DFT results

| formula | system | theory | remark | result |
|---|---|---|---|---|
| neutral Ge–O bond hydrolysis in GeCl(OH)2–OGeH3 (GeO2 cluster model) in water | pure water, 3 explicit water molecules added, via the associative pathway | PBE0-D3(BJ)/SMD//B3LYP-D4 | this method missed its lab check; the change with temperature is unreliable | log10 of the per-bond transition state theory rate in s⁻¹ at 80 °C in pure H2O 7.0; log10 of the per-bond transition state theory rate in s⁻¹ at 160 °C in pure H2O 6.5 |
| aqueous-phase hydrolysis of the Si-O linkage by H3O⁺ in the Si(OH)2F-OSiH3 cluster representing SiO2 | no further explicit waters, etchant at 1 mol/L, associative path | ωB97M-V/C-PCM//B3LYP-D4 | this method missed its lab check; the change with temperature is unreliable; with so few waters the separated reactants lie too high, so the etchant seems too reactive | log10(k_Eyring/s⁻¹) per bond at 80 °C with 1 mol/L etchant 1.6; log10(k_Eyring/s⁻¹) per bond at 160 °C with 1 mol/L etchant 2.6 |
| aqueous Si–N bond hydrolysis in the silicon nitride model cluster Si(NH2)2F-NHSiH3 with assistance from H2PO4⁻ | 3 additional explicit H₂O, etchant at 1 mol L⁻¹, associative reaction path | LC-ωPBE-D3(BJ)/SMD//B3LYP-D4 | this method missed its lab check; the change with temperature is unreliable; ωB97M-V's Si-N barriers are far below those from measured etch rates | log10(k_Eyring/s⁻¹) per bond at 80 °C with 1 mol/L etchant 5.7; log10(k_Eyring/s⁻¹) per bond at 160 °C with 1 mol/L etchant 5.1 |
| the aqueous oxidation of the Si-H bond of Si(OSiH3)2(SiH3)-H (a cluster model of silicon's native oxide) by H2O2 | 3 further explicit waters, etchant at 1 mol/L, multistep oxidation | PBE0-D3(BJ)/SMD//B3LYP-D4 | this method missed its lab check; the change with temperature is unreliable | log10(k_Eyring/s⁻¹) per bond at 80 °C with 1 mol/L etchant -2.7 |
| aqueous SiH(GeH3)(SiH3)-GeH3 + F⁻ reaction (Si–Ge cleavage, SiGe cluster model) | 3 additional explicit H₂O, etchant at 1 mol L⁻¹, associative reaction path | PBE0-D3(BJ)/SMD//B3LYP-D4 | this method missed its lab check; the change with temperature is unreliable; ωB97M-V's barriers for Ge and SiGe are far above those from measured etch rates | log10(k_Eyring/s⁻¹) per bond at 80 °C with 1 mol/L etchant -4.2 |
| Si-Si bond-breaking attack of OH⁻(aq) on the Si(OH)3-SiH3 cluster model of silicon | 1 further explicit water, etchant at 1 mol/L, associative path | PBE0-D3(BJ)/SMD//B3LYP-D4 | this method missed its lab check; the change with temperature is unreliable; with so few waters the separated reactants lie too high, so the etchant seems too reactive | log10(k_Eyring/s⁻¹) per bond at 80 °C with 1 mol/L etchant 5.1 |
| aqueous cleavage of the Si-H bond of Si(SiH3)3-H (a cluster model of silicon) by HF with HCl | with 3 extra waters treated explicitly, 1 mol L⁻¹ preassembled etchant, direct pathway involving no adduct | r²SCAN-D4/SMD//B3LYP-D4 | this method missed its lab check; the change with temperature is unreliable | log10 of the pseudo-first-order Eyring rate constant per bond in s⁻¹ at 80 °C and 1 mol/L preassociated etchant -3.3 |
| HF attack on AlF2(H2O)3-F with Al–F cleavage in water | 3 additional explicit H₂O, etchant at 1 mol L⁻¹, path starting with binding of the new group at the metal center | r²SCAN-D4/SMD//B3LYP-D4 | this method missed its lab check; the change with temperature is unreliable; ωB97M-V's barriers on metals are below measured ones | log10(k_Eyring/s⁻¹) per bond at 80 °C with 1 mol/L etchant 8.0 |
| aqueous cleavage of the Si-C bond of Si(OH)3-C2H5 (a cluster model of a low-k film, as made or after a plasma) by HF | 3 additional explicit H₂O, etchant at 1 mol L⁻¹, associative reaction path | PBE0-D3(BJ)/SMD//B3LYP-D4 | this method missed its lab check; the change with temperature is unreliable | log10(k_Eyring/s⁻¹) per bond at 80 °C with 1 mol/L etchant -12.5 |
| rupture of the Si–N linkage upon OH⁻ attack on Si(NH2)2(OH)–NH2 (a molecular model of silicon nitride) in aqueous media | 3 additional explicit H₂O, etchant at 1 mol L⁻¹, associative reaction path | ωB97M-V/C-PCM//B3LYP-D4 | this method missed its lab check; the change with temperature is unreliable; ωB97M-V's Si-N barriers are far below those from measured etch rates | log10(k_Eyring/s⁻¹) per bond at 80 °C with 1 mol/L etchant 0.6 |
| Si–O bond cleavage in Si(OSiH3)(OH)2-OSiH3 (a cluster model of SiO2) by HCl in aqueous solution | microsolvated by 3 additional H2O, c(preassociated etchant) = 1 mol/L, associative path | PBE0-D3(BJ)/SMD//B3LYP-D4 | this method missed its lab check; the change with temperature is unreliable | log10 of the pseudo-first-order Eyring rate constant per bond in s⁻¹ at 80 °C and 1 mol/L preassociated etchant -2.4 |
| the aqueous cleavage of the Si-O bond of Si(CH(CH3)2)(OH)2-OSiH3 (a cluster model of a low-k film or a silane's monolayer) by HF with H3O⁺ | 3 further explicit waters, etchant at 1 mol/L, its parts already together, associative path | r²SCAN-D4/SMD//B3LYP-D4 | this method missed its lab check; the change with temperature is unreliable | log10 of the pseudo-first-order Eyring rate constant per bond in s⁻¹ at 80 °C and 1 mol/L preassociated etchant 1.6 |
| H2SO4-assisted Si-O hydrolysis step in aqueous etching of SiO2 (modeled by the Si(OH)2F-OSi(OH)3 cluster) | microsolvated by 3 additional H2O, c(preassociated etchant) = 1 mol/L, associative path | ωB97M-V/C-PCM//B3LYP-D4 | this method missed its lab check; the change with temperature is unreliable | log10 of the pseudo-first-order Eyring rate constant per bond in s⁻¹ at 80 °C and 1 mol/L preassociated etchant 1.2; log10 of the pseudo-first-order Eyring rate constant per bond in s⁻¹ at 160 °C and 1 mol/L preassociated etchant 1.1 |
| Ge–H bond cleavage in the germanium cluster model GeH2(GeH3)-H by HF2⁻ in aqueous solution | 1 M etchant, +3 explicit H2O, direct reaction, no adduct formed | PBE0-D3(BJ)/SMD//B3LYP-D4 | this method missed its lab check; the change with temperature is unreliable; ωB97M-V's barriers for Ge and SiGe are far above those from measured etch rates | log10(k_Eyring/s⁻¹) per bond at 80 °C with 1 mol/L etchant -7.8 |
| aqueous cleavage of the Si-N bond of Si(OPO(OH)2)(OH)2-NHSiH3 (a cluster model of nitride in phosphoric acid) by H3PO4 | 3 additional explicit H₂O, etchant at 1 mol L⁻¹, associative reaction path | PBE0-D3(BJ)/SMD//B3LYP-D4 | this method missed its lab check; the change with temperature is unreliable; ωB97M-V's Si-N barriers are far below those from measured etch rates | log10(k_Eyring/s⁻¹) per bond at 80 °C with 1 mol/L etchant 8.7; log10(k_Eyring/s⁻¹) per bond at 160 °C with 1 mol/L etchant 9.3 |
| wet-chemical oxidation of the germanium–silicon bond in Ge(SiH3)2F–SiH3 (SiGe cluster model) by aqueous peracetic acid | 1 M etchant, +3 explicit H2O, multi-step oxidation | PBE0-D3(BJ)/SMD//B3LYP-D4 | this method missed its lab check; the change with temperature is unreliable; ωB97M-V's barriers for Ge and SiGe are far above those from measured etch rates | log10(k_Eyring/s⁻¹) per bond at 80 °C with 1 mol/L etchant 0.5 |
| silicon–oxygen bond rupture by the combined action of HF and HCl in water for the Si(CH3)(OH)2–OSiH3 cluster representing a low-k organosilicate | microsolvated by 3 additional H2O, c(preassociated etchant) = 1 mol/L, associative path | ωB97M-V/C-PCM//B3LYP-D4 | this method missed its lab check; the change with temperature is unreliable | log10 of the pseudo-first-order Eyring rate constant per bond in s⁻¹ at 80 °C and 1 mol/L preassociated etchant 2.5 |
| Si–C scission (cluster: Si(OH)F2-CH3, model for: low-k OSG, etchant: HF, solvent: water) | 3 additional explicit H₂O, etchant at 1 mol L⁻¹, associative reaction path | PBE0-D3(BJ)/SMD//B3LYP-D4 | this method missed its lab check; the change with temperature is unreliable | log10(k_Eyring/s⁻¹) per bond at 80 °C with 1 mol/L etchant -10.1 |
| aqueous oxidation of the Ge-Ge bond of GeH3-GeH3 (a cluster model of germanium) by HO2⁻ | microsolvated by 3 additional waters, 1 mol/L etchant, concerted oxidation | r²SCAN-D4/SMD//B3LYP-D4 | this method missed its lab check; the change with temperature is unreliable; ωB97M-V's barriers for Ge and SiGe are far above those from measured etch rates | log10(k_Eyring/s⁻¹) per bond at 80 °C with 1 mol/L etchant -0.4 |
| aqueous-phase oxidation by peroxyacetic acid of the Si-Si bond in silicon modeled as a Si(SiH3)2F-SiH3 cluster | 1 M etchant, +3 explicit H2O, multi-step oxidation | ωB97M-V/C-PCM//B3LYP-D4 | this method missed its lab check; the change with temperature is unreliable | log10(k_Eyring/s⁻¹) per bond at 80 °C with 1 mol/L etchant -2.8 |
| the aqueous cleavage of the Ti-N bond of Ti(OOH)(OH)2-NHTi(OH)3 (a cluster model of titanium nitride in peroxide) by OH⁻ | 3 further explicit waters, etchant at 1 mol/L, hydrolysis | r²SCAN-D4/SMD//B3LYP-D4 | this method missed its lab check; the change with temperature is unreliable; the metal has fewer neighbors than in many solids, so may react far more easily than its film; the metal may hold too few waters; ωB97M-V's barriers on metals are below measured ones; forms with a further bridge, which can be much lower, were left out | log10(k_Eyring/s⁻¹) per bond at 80 °C with 1 mol/L etchant 12.4 |
| the aqueous cleavage of the Si-C bond of Si(OH)F2-CH2SiH3 (a cluster model of SiC or SiCO) by OH⁻ | 3 further explicit waters, etchant at 1 mol/L, associative path | r²SCAN-D4/SMD//B3LYP-D4 | this method missed its lab check; the change with temperature is unreliable | log10(k_Eyring/s⁻¹) per bond at 80 °C with 1 mol/L etchant -4.5 |
| attack of aqueous HF on Si(SiH3)2(OH)–H (molecular model of Si) with Si–H bond rupture | 3 additional explicit H₂O, etchant at 1 mol L⁻¹, associative reaction path | ωB97M-V/C-PCM//B3LYP-D4 | this method missed its lab check; the change with temperature is unreliable | log10(k_Eyring/s⁻¹) per bond at 80 °C with 1 mol/L etchant 1.1 |
| H3PO4 attack with Si–N bond breaking at the Si(NH2)2-NH site of a Si(NH2)2NH(SiH2NH) ring cluster representing silicon nitride in aqueous medium | 3 additional explicit H₂O, etchant at 1 mol L⁻¹, associative reaction path | LC-ωPBE-D3(BJ)/SMD//B3LYP-D4 | this method missed its lab check; the change with temperature is unreliable; ωB97M-V's Si-N barriers are far below those from measured etch rates | log10(k_Eyring/s⁻¹) per bond at 80 °C with 1 mol/L etchant 10.3; log10(k_Eyring/s⁻¹) per bond at 160 °C with 1 mol/L etchant 8.8 |
| oxidation of the Si–H bond in Si(OH)F2-H by peracetic acid in aqueous solution | 1 M etchant, +3 explicit H2O, multi-step oxidation | r²SCAN-D4/SMD//B3LYP-D4 | this method missed its lab check; the change with temperature is unreliable | log10(k_Eyring/s⁻¹) per bond at 80 °C with 1 mol/L etchant 4.3 |
| the aqueous cleavage of the Ga-O bond of Ga(OH)2(H2O)-OGa(OH)2(H2O) (a cluster model of Ga2O3) by NH2OH (by its O) | 3 further explicit waters, etchant at 1 mol/L, a path on which the metal first binds the new group | PBE0-D3(BJ)/SMD//B3LYP-D4 | this method missed its lab check; the change with temperature is unreliable; the metal has fewer neighbors than in many solids, so may react far more easily than its film; the metal may hold too few waters; ωB97M-V's barriers on metals are below measured ones; forms with a further bridge, which can be much lower, were left out | log10(k_Eyring/s⁻¹) per bond at 80 °C with 1 mol/L etchant 6.8 |
| the aqueous cleavage of the B-O bond of [B(OH)2(OOH)-OH]⁻ by H2O2 (keeping its O-O bond) | 3 further explicit waters, etchant at 1 mol/L, dissociative path | DLPNO-CCSD(T)/CBS//B3LYP-D4 plus ωB97M-V/SMD solvation | this method missed its lab check; the change with temperature is unreliable | log10(k_Eyring/s⁻¹) per bond at 80 °C with 1 mol/L etchant 0.7 |
| aqueous oxidation of the Si-C bond of Si(OH)3-CH2SiH3 (a cluster model of SiC or SiCO) by HO2⁻ | 1 M etchant, +3 explicit H2O, multi-step oxidation | PBE0-D3(BJ)/SMD//B3LYP-D4 | this method missed its lab check; the change with temperature is unreliable | log10(k_Eyring/s⁻¹) per bond at 80 °C with 1 mol/L etchant -4.2 |
| Ge-Ge bond oxidation by ClO⁻ in water (Ge cluster model GeH2(GeH3)-GeH3) | microsolvated by 3 additional waters, 1 mol/L etchant, concerted oxidation | r²SCAN-D4/SMD//B3LYP-D4 | this method missed its lab check; the change with temperature is unreliable; ωB97M-V's barriers for Ge and SiGe are far above those from measured etch rates | log10(k_Eyring/s⁻¹) per bond at 80 °C with 1 mol/L etchant -1.0 |
| Si-Si bond-breaking attack of HF2⁻(aq) on the Si(SiH3)2F-SiH3 cluster model of silicon | 3 additional explicit H₂O, etchant at 1 mol L⁻¹, associative reaction path | LC-ωPBE-D3(BJ)/SMD//B3LYP-D4 | this method missed its lab check; the change with temperature is unreliable; B3LYP-D4 and ωB97M-V disagree, so the saddle may be misplaced | log10(k_Eyring/s⁻¹) per bond at 80 °C with 1 mol/L etchant -2.9 |
| Si–O scission (cluster: Si(CH3)3-OH, model for: low-k OSG, etchant: HF, solvent: water) | 1 M etchant, +3 explicit H2O, direct reaction, no adduct formed | r²SCAN-D4/SMD//B3LYP-D4 | this method missed its lab check; the change with temperature is unreliable | log10(k_Eyring/s⁻¹) per bond at 80 °C with 1 mol/L etchant -2.8 |
| In-O cleavage by HCl(aq) in a model of In silicate (cluster: [In(OH)3-OSi(OH)3]⁻) | pathway with the new ligand coordinating to the metal first, 3 additional explicit waters, preformed etchant complex at 1 mol/L | ωB97M-V/C-PCM//B3LYP-D4 | this method missed its lab check; the change with temperature is unreliable; the metal has fewer neighbors than in many solids, so may react far more easily than its film; the metal may hold too few waters; ωB97M-V's barriers on metals are below measured ones; forms with a further bridge, which can be much lower, were left out | log10 of the pseudo-first-order Eyring rate constant per bond in s⁻¹ at 80 °C and 1 mol/L preassociated etchant 7.2 |